At the SevenNet-l3i5 (machine-learned potential) level, Co4RuSi5 (P4/m) (remark: doubtful: it relaxed to a cell whose proportions differ from the given one's by over 8%; without LO-TO splitting) shows a top optical phonon of 329 cm-1.

At the PBEsol level, YbSe (ytterbium monoselenide) (Pm-3m) (on the lattice of PuSe) (remark: without LO-TO splitting) shows a top optical phonon of 94 cm-1.

According to MACE-MPA-0 (machine-learned potential), Ni2Pt3Ir2 (R3m) (remark: without LO-TO splitting) has a top optical phonon of 241 cm-1.

According to PBEsol, InAl3PSb3 (Pmm2) (remark: without LO-TO splitting) has a top optical phonon of 364 cm-1.

At the EAM (force field) level, PtFe2Mo (I-4m2) (remark: without LO-TO splitting) shows a top optical phonon of 230 cm-1.

At the r²SCAN+D3(BJ) level, C30H12S4 (P-1) (remark: without LO-TO splitting) shows a top optical phonon of 3262 cm-1.

At the EAM (force field) level, Co9FeTi2 (P4/mmm) (remark: without LO-TO splitting) shows a top optical phonon of 327 cm-1.

According to PET-OMat-S (machine-learned potential), MgCo6As4 (P-6m2) (remark: without LO-TO splitting) has a top optical phonon of 313 cm-1.